First-principles data

* alpha-Al2O3 (R-3c), C on O's site next to Ga on Al's site, charge +1, spin 1/2, about C1 symmetry, nucleus: O with 3 Al at 1.81 to 1.98 Å and 1 Ga at 2.08 Å, 2.56 Å from the atom with the most spin: PBEsol on HSE06 geometries (remark: this charge is never the stable one) isotropic hyperfine parameter a for ¹⁷O -15.4 MHz, A_dip(¹⁷O) (A∥ = A_iso + 2A_dip) -12.0 MHz, ¹⁷O nuclear quadrupole coupling e²Qq/h 2.27 MHz, atomic spin population (Voronoi partitioning) 0.072 electrons